[MACE-MPA-0 (machine-learned potential)] GdNi (space group Cmcm), -1.2% uniaxial strain along [001]: energy difference ΔE with respect to the unstrained lattice = 0.329 meV/atom, σ_uniaxial (tensile > 0) = -0.417 GPa